| Crystal | Theory | Remark | Result | experimental value |
|---|---|---|---|---|
| ScPd<sub>3</sub> on top of Si (111) | r²SCAN | - | interface energy 0.13 J/m² | - |
| WS<sub>2</sub> (2L) | r2SCAN+rVV10 | this method failed a lab check: work of separation | work of separation 0.346 J/m² | - |
| 1L-GaSe/1L-WSeTe | r2SCAN+rVV10 with HSE06 band edges | - | electron barrier from the lower sheet into the upper -0.141 eV | - |
| Pnma Ni2Si(001) on R-3c AlF3(01-12) | r2SCAN+rVV10 | - | shortest distance across 1.95 Å; interface dipole -1.09 eV | - |
| Ni<sub>3</sub>B on top of AlN (000-1) | r²SCAN | - | interface energy 2.34 J/m² | - |
| Ni (111) coating on Li<sub>2</sub>O (110) | r2SCAN+rVV10 with HSE06 band edges | - | electron barrier 3.61 eV | - |
| tetragonal WSi<sub>2</sub> (101)/monoclinic V<sub>2</sub>O<sub>5</sub> (001) interface | r2SCAN+rVV10 | this method failed a lab check: work of separation | work of separation 1.83 J/m² | - |
| P63/mcm Hf5Ge3(10-10) on Fm-3m ThN(100) | r2SCAN+rVV10 | - | work of separation 2.48 J/m²; shortest distance across 2.18 Å; contact potential 1.40 eV | - |
| tetragonal InGaSb<sub>2</sub> (100) [zincblende (110)]/orthorhombic Zn<sub>2</sub>SnO<sub>4</sub> (100) [spinel (110)] interface | r2SCAN+rVV10 | - | work of separation 1.22 J/m²; shortest distance across 2.11 Å; interface dipole -0.91 eV | - |
| Pb (111) coating on MgO (110) | r2SCAN+rVV10 | this method failed a lab check: a work of adhesion's change between two substrates | work of separation 0.93 J/m²; work of adhesion (at most twice the metal's surface energy) 0.93 J/m²; contact angle 9 degrees | Pb on MgO: work of adhesion 0.57 J/m² ((100) face, solid metal particles, ultrahigh vacuum, adsorption calorimetry) |
| tetragonal SrO<sub>2</sub> (001)/pyrochlore Lu<sub>2</sub>Sn<sub>2</sub>O<sub>7</sub> (110) stack | r2SCAN+rVV10 with HSE06 band edges | - | valence offset (film less substrate) 0.84 eV; conduction offset (film less substrate) 1.09 eV | - |
| rosiaite-type PbSb<sub>2</sub>O<sub>6</sub> (11-20)/rhombohedral MnTiO<sub>3</sub> (0001) interface | r2SCAN+rVV10 | - | work of separation 1.50 J/m²; shortest distance across 1.87 Å; interface dipole 0.99 eV | - |
| junction between GaAs and Al<sub>0.125</sub>Ga<sub>0.875</sub>As<sub>0.875</sub>Sb<sub>0.125</sub> on GaAs(001) | HSE06 with spin–orbit coupling | - | electron barrier from the first layer into the second 0.097 eV; hole barrier from the first layer into the second -0.149 eV; calculated first layer's gap 1.304 eV; calculated second layer's gap 1.252 eV | - |
| δ-Ni<sub>2</sub>Si (100)/fluorite CaF<sub>2</sub> (111) interface | r2SCAN+rVV10 | this method failed a lab check: work of separation | work of separation 1.06 J/m² | - |
| cubic YIr<sub>2</sub> (111)/InSe (0001) (P6<sub>3</sub>/mmc) interface | r2SCAN+rVV10 | - | shortest distance across 2.41 Å; interface dipole -1.24 eV | - |
| α-Ti<sub>3</sub>SiC<sub>2</sub> (0001)/tetragonal AgAlS<sub>2</sub> (103) interface | r2SCAN+rVV10 | this method failed a lab check: work of separation | work of separation 2.96 J/m² | - |